{"formula": "near-interface H interstitial at Al2O3 on Al0.25Ga0.75N(0001)", "case": "2.1 Å into amorphous Al2O3 from interface 2, N face (000-1) of Al0.25Ga0.75N against Al2O3, bonded to 1 O at charge +1 and to 2 Al at charge -1", "xc": "HISS", "remark": "one site in one model; shallow levels aren't counted; its depth differs with its charge", "equilibrium trap charge state with the Fermi level at Ev of Al0.25Ga0.75N [e]": 1, "stable charge q at the Al0.25Ga0.75N conduction-band edge Fermi level position [e]": -1}
{"formula": "Ge_Ga substituent at a Ga dangling-bond site with three N back-bonds near the SiO2/polar-Al0.25Ga0.75N interfaces", "case": "0.6 Å inside Al0.25Ga0.75N from interface 1, where its (0001) metal face meets SiO2", "xc": "HISS", "remark": "one site in one model; shallow levels aren't counted; includes a wider rearrangement of the stack; the carrier is trapped on other atoms nearby", "equilibrium trap charge state with the Fermi level at Ev of Al0.25Ga0.75N [e]": 2, "stable charge q at the Al0.25Ga0.75N conduction-band edge Fermi level position [e]": -1}